compound; space group; system; method; remark; result; measured
AlInPSb; P3m1; -; LDA; -; lowest optical phonon at the zone centre (negative if imaginary) 47.36 cm⁻¹; -
NaCs5Se3; P-62m; lattice fixed to that of Rb5NaSe3; PBEsol; -; computed smallest direct gap 1.258 eV; -
ditantalum pentoxide; I4/mmm; -; MACE-MPA-0+D3(BJ) (machine-learned potential); -; energy of formation -2.85 eV/atom; Ta2O5 (phase not stated): formation enthalpy = -2091.6 kJ/mol (298 K)
In2BaSi2; P4mm; -; PBEsol; -; lowest optical phonon at the zone centre (negative if imaginary) 53.05 cm⁻¹; -
Cs2CuMn3F12; R-3m; -; PBE+U; -; energy of formation -2.78 eV/atom; -
Al2Ga2N3Sb; Pm; ε_biax = -1.5% in the (001) plane; r2SCAN; -; "lattice constant a 4.459 Å; lattice constant b 3.143 Å; lattice constant c 8.314 Å; density 5.093 g/cm³; mean distance to the nearest neighbour 1.991 Å; shortest distance from N to its first shell of neighbours 1.806 Å"; -
MoNbS2Se2; Cm; -; PBE+D3(BJ); -; volume 18.8 Å³/atom; -
ordered Sb2Te0.75Se2.25; Pm; +0.5% uniaxial deformation along [010]; optB88-vdW; -; computed band gap 0.51 eV; -
AlGa2As3; P3m1; (0001) plane strained biaxially by +3%, remaining dimensions unchanged; GW (G0W0 from PBE); -; computed smallest direct gap 0.773 eV; -
AlGaNP; Pmm2; -; AM05; doubtful; density of states within about 0.2 eV of the Fermi level 0.041 states/eV per atom; -
rock-salt caesium bromide; -; -; PBE; -; bulk modulus 10 GPa; CsBr (phase not stated): bulk modulus = 15.8 GPa (298 K, adiabatic, from single-crystal elastic constants, ultrasonic)
ZrSiO4; Pmc21; -; PBEsol; -; computed smallest direct gap 4.850 eV; -